{"formula": "CrHfSi", "sg": "Pnma", "case": "(210) face", "xc": "PET-MAD", "machine learning force field (MLFF) energy of nondissociative NH₃ adsorption at MLFF-relaxed geometries [eV]": -1.49}
{"formula": "actinium(III) oxide (Ac₂O₃)", "sg": "P3̄m1", "xc": "DD-r²SCANH with spin-orbit coupling", "calculated Eg [eV]": 5.75}
{"formula": "Ga₄HgSb₄Te", "sg": "Pmn2₁", "xc": "HSE06+D3", "calculated minimum direct band gap [eV]": 0.82, "calculated band gap with SOC [eV]": 0.58, "density ρ [g/cm^3]": 6.34, "E_compound − E_competing phases [meV/atom]": 8}
{"formula": "Hf₃Si", "sg": "P4₂/n", "case": "(120) face", "xc": "r²SCAN+rVV10", "E_surf [J m⁻²]": 2.29}
{"formula": "VIn₃O₇", "sg": "Cmcm", "case": "(110) face", "xc": "r²SCAN+U", "remark": "with the H2O split", "E_ads(H₂O) on a metal or metalloid ion [eV]": -2.15, "CO adsorption energy minus H₂O adsorption energy on a metal/metalloid cation [eV]": 1.72}
{"formula": "AgCr2Te4", "sg": "Fd-3m", "xc": "r²SCAN", "density ρ [g/cm^3]": 6.32, "E_compound − E_competing phases [meV/atom]": -30, "cohesive energy of the solid [eV atom⁻¹]": 3.09, "Fermi-level density of states [per eV per atom]": 0.38}
{"formula": "Be₂Mn", "sg": "P6₃/mmc", "xc": "r²SCAN", "heat of formation [eV atom⁻¹]": -0.24}
{"formula": "WNi2", "sg": "Immm", "case": "(110) surface", "xc": "r²SCAN", "r2SCAN energy change on adsorption of H₂ without dissociation [eV]": -0.45}